DFT results

We ran PBEsol on r2SCAN+rVV10 geometries on a free-standing (110) film of 5 cation layers cut from polar orthorhombic (Pmn21) HfO2 (indexed on a 3.4 × 5.1 × 3.8 Å cell, with 2 H2O taken up on each face per 47 Å² cell) (remark: not checked against measurements; sensitive to the arrangement of H) and found that its absolute vacuum-level difference between the two surfaces is 0.03 eV.
When a vacuum-separated ZrO₂ (011) slab containing 8 cation layers and constructed from the monoclinic structure (space group P21/c) (after adsorption of 2 H₂O per 38 Å² on each of the two surfaces) is calculated with LDA on r2SCAN+rVV10 geometries (remark: not checked against measurements; sensitive to the arrangement of H), the absolute vacuum-level difference between the two surfaces is 0.01 eV.